First-principles data

compound & symmetry & functional & ion-clamped dielectric constant & lab value \\
\hline
scheelite-type PbWO4 & I41/a & DFT-r2SCAN & 4.57 & electronic permittivity = 4.3 (single crystal, in the basal plane, 293 K, infrared reflectivity oscillator fit) \\
spinel CoCr$_2$O$_4$ & Fd-3m & revPBE & 10.7 & - \\